HSE gives a Hf substitutional on La in hexagonal lanthanum sesquioxide (remark: shallow levels aren't counted) a highest thermodynamically stable charge state of 1 e and a lowest stable net charge of -1 e.

r²SCAN gives the (100) surface of LaAu2GaSn (P4/nmm) (ending in LaAu2GaSn over LaAu2GaSn) a vertical relaxation of surface lanthanum (negative towards the centre of the slab) of -0.19 Å, a vertical relaxation of surface gallium (negative towards the centre of the slab) of 0.11 Å and a vertical relaxation of surface tin (negative towards the centre of the slab) of 0.40 Å.

r2SCAN+rVV10 predicts that the (101) facet of silver cadmium aluminum telluride AgCd2AlTe4 (I-42m, No. 121) (a half-occupied layer of Ag termination above Te, from the bulk band edges) has an EA of 4.01 eV.

r2SCAN with HSE06 band edges predicts that the Zn vacancy in zinc gallium sulfide (P-42m, No. 111) (remark: further charges may be stable) has an unpaired electron number in the q = +2 state of 0.00, an unpaired electron number in the q = 0 state of 0.00, an unpaired electron number in the q = -1 state of 1 and an unpaired electron number in the q = -2 state of 0.00.

r²SCAN predicts that a dilute solid solution of palladium in rutile iridium(IV) oxide (remark: it replaces Ir) has a dissolution energy at saturation of 0.93 eV and a volume change of 0.3 Å³ per solute atom.

r2SCAN+rVV10 predicts that a random mixed crystal of BxMn1−xN (x = 0.933) (P6_3/mmc, No. 194) (remark: The cell didn't keep the structure that is given, since its atoms moved up to 1.2 Å from their sites and it was strained by 9%, so its values are those of a distorted form) has a ΔE_f of -1.25 eV per atom.

r2SCAN+U gives the (110) facet of γ-cobalt(II) metavanadate (O termination above a half-occupied layer of O, O, V and V2O2) a vertical relaxation of surface oxygen (negative towards the centre of the slab) of 0.00 Å.

r2SCAN with HSE06 band edges predicts that S on Hg's site in Mg2HgS3 (Fdd2) (remark: further charges may be stable) has an emission bandwidth at 300 K for electron capture by a center of charge +1 of 0.44 eV.

r2SCAN with HSE06 band edges predicts that a Zr substitutional on Lu in C-type lutetium disilicate (in the growth environment that most promotes this defect) has a midgap formation energy of -0.52 eV.

r2SCAN on a learned potential's paths predicts that vacancy-mediated Ag self-diffusion in wurtz-kesterite Ag2ZnSiS4 (ion charge: 1, path: the easiest) has a migration energy of 0.48 eV.

r2SCAN+rVV10 predicts that the (001) facet of hafnium trisulphide (P2_1/m, No. 11) (2 S termination above Hf) has a surface formation energy of 0.17 J/m2.

r2SCAN+rVV10 with HSE06 band edges gives the Se vacancy in diyttrium triselenide (Fddd, No. 70) (16e site (0.37, 0.12, 0.12)) (remark: further charges may be stable) an unpaired electron number in the q = +2 state of 0.00 and an unpaired electron number in the q = +1 state of 1.

r2SCAN with HSE06 band edges predicts that a Cl substitutional on O in Sr5CaAl2O8F2 (Fmm2, No. 42) (Wyckoff position 16e (0.14, 0.15, 0.83), at the chemical potential limit most favorable to the defect) has a midgap formation energy of 1.76 eV.

r²SCAN predicts that the (101) facet of ScIn(AsO4)2 (I-4m2, No. 119) (In termination above 2 O and, on the other side, Sc termination above 2 O) has an averaged surface energy E_surf of 0.99 J/m2, an energy of occupied surface states above the valence band maximum of 0.59 eV, an energy of the lowest unoccupied surface state below the CBM of 0.50 eV and an average of the principal surface stresses (mean of both faces, tension positive) of 1.0 N/m.

r2SCAN+rVV10 gives a dilute solid solution of silicon in α-tin(II) oxide (P4/nmm, No. 129) (remark: it replaces Sn) a dissolution energy at saturation of 3.65 eV, a volume change of -9.0 Å³ per solute atom and a strongest impurity–vacancy binding energy (vacancy on a neighbouring site) of 1.66 eV.

r²SCAN gives the (010) facet of yttrium platinum silicide Y3Pt2Si2 (Cmcm, No. 63) (2 Y (out of Y2Pt) termination above Pt (out of Y2Pt) and 2 Si) a vertical relaxation of surface yttrium (negative towards the centre of the slab) of -0.28 Å.

r2SCAN with HSE06 band edges gives a Mn substitutional on Sc in discandium trisulfide (C2/m, No. 12) (Wyckoff position 2a (0, 0, 0)) a ZPL for capture of a valence-band hole (initial charge state -1) of 1.35 eV, a structural relaxation energy after a defect of charge -1 captures a hole of 0.59 eV, a mean phonon energy of the q → q + 1 hole-capture transition with q = -1 of 31 meV, a Huang–Rhys factor S (lower bound, hole capture, q = -1) of 19.0, a classical hole capture barrier from the configuration coordinate diagram (initial charge -1) of 0.25 eV and a photoluminescence peak energy for radiative recombination of a valence-band hole with the defect in charge state -1 of 0.77 eV.

r2SCAN with HSE06 band edges predicts that a Eu substitutional on In in indium aluminum nitride In2AlN3 (Cmc2_1, No. 36) (remark: further charges may be stable) has an unpaired electron number in the q = 0 state of 6.

r²SCAN gives the (100) facet of tungsten oxide W17O47 (P2/m, No. 10) (O termination above O, W and O) a vertical relaxation of surface oxygen (negative towards the centre of the slab) of 0.06 Å.

r2SCAN with HSE06 band edges predicts that an Al substitutional on Hf in rutile hafnium(IV) oxide (remark: further charges may be stable) has a no-phonon line energy for electron trapping by the defect in charge state 0 of 4.72 eV, an E_rel (e⁻ capture at q = 0) of 1.40 eV, an average phonon energy for electron capture in charge state 0 of 51 meV, a HR factor S, lower limit (e⁻ capture, charge state 0) of 27.6, a classical barrier height E_b for radiationless electron capture at defect charge 0 of 1.95 eV and a free-to-bound emission peak (radiative electron capture, initial q = 0) of 3.31 eV.

r2SCAN+rVV10 predicts that the (10-11) facet of barium calcium arsenide BaCaAs2 (P-6m2, No. 187) (a half-occupied layer of As termination above Ba) has an electron work function of 3.60 eV.

r²SCAN gives the (10-10) surface of Sr4Ta2O9 (P63/m) (ending in 2 Sr (out of Sr2Ta2) over 2 O, O, O, 2 Ta (out of Sr2Ta2) and 2 O) an energy of occupied surface states above the valence band maximum of 0.45 eV, an energy of the lowest unoccupied surface state below the CBM of 1.43 eV and a half the trace of the surface stress tensor (tensile positive) of 0.8 N/m.

r²SCAN gives the neutral Ru vacancy in monostrontium ruthenate (C222_1, No. 20) (Ru-rich chemical potentials) an unrelaxed E_form of 4.58 eV and a ΔM_net of 2 μ_B.

HSE gives the (0001) surface of BaMg2Bi2 (P-3m1) (ending in Mg over Bi, from the bulk band edges) an ionization energy of 4.04 eV.

r2SCAN+rVV10 with HSE06 band edges gives Co on Mg's site in MgCdSe2 (R3m) an unpaired electron number in the q = +1 state of 4 and an unpaired electron number in the q = 0 state of 3.

r²SCAN predicts that La3CrWO6S3 (P63/m) has a formation energy relative to the convex hull of 0.0 meV atom⁻¹, a cohesive energy E_c of 6.33 eV per atom, a calculated density of 6.53 g cm⁻³ and an E_form (SOC) of -2.815 eV per atom.

r2SCAN with HSE06 band edges gives a W substitutional on Nb in indium orthoniobate (C2/m, No. 12) (remark: further charges may be stable) an unpaired electron number in the q = +1 state of 0.00 and an unpaired electron number in the q = 0 state of 1.

r²SCAN predicts that the (11-21) facet of neodymium zinc germanide Nd2Zn6Ge3 (P-62m, No. 189) (Zn termination above Ge) has an electron work function of 4.36 eV.

r²SCAN gives the (111) surface of GeSi7 (P-43m) (ending in GeSi3 over 4 Si, from the bulk band edges) an ionization energy of 4.95 eV.

r2SCAN+rVV10 predicts that the bismuth arsenide Bi3As (R3m, No. 160) has an average volume per atom of 31.6 Å3/atom.

r2SCAN with HSE06 band edges gives a F substitutional on O in lutetium zirconium oxide Lu4Zr3O12 (P1, No. 1) (Wyckoff position 1a (0.07, 0.6, 0.9)) an unpaired electron number in the q = +1 state of 0.00, an unpaired electron number in the q = 0 state of 1 and an unpaired electron number in the q = -1 state of 0.00.

r2SCAN with HSE06 band edges predicts that a Ti substitutional on Ta in calcium bismuth tantalate (Cmc2_1, No. 36) (in the growth environment that most promotes this defect) (remark: further charges may be stable) has a midgap formation energy of 0.00 eV.